We ran PET-OMat-S (machine-learned potential) on the (10-10) surface of Mg5In [P-62m] (9.6 Å film) and found that its γ_surf is 0.66 J/m2.